Compound  Symmetry  Theory  S K-edge linear dichroism [Mb]  BSE core-exciton binding energy of the first S K-edge peak [eV]
(SF₃)(BF₄)  R3  BSE on r2SCAN  2.13  8.3